Calculated properties

compound & symmetry & system & method & remark & result \\
\hline
Co2PtMn & Pmmm & - & SevenNet-0 (machine-learned potential) & not the ground state; doubtful: it relaxed to a cell whose proportions differ from the given one's by over 8% & V/N 12.0 Å³ per atom \\
tetragonal gallium aluminum antimonide (Ga$_{2}$AlSb$_{3}$) & No. 119 & +0.75% shear strain between [110] and [001] & DFT (PBE) & - & strain energy E$_{s}$ 0.188 meV/atom; shear stress τ 0.270 GPa \\